{"formula": "Au3CuSn3", "sg": "R-3", "xc": "r2SCAN+SOC", "volume [Å³/atom]": 22.0}
{"formula": "Zr2FePtSb2", "sg": "I-42d", "case": "Mn substituting for Fe, 1 in 4", "xc": "PBEsol", "net spin moment of the cell [μB]": 1, "largest spin moment on one atom [μB]": 0.754}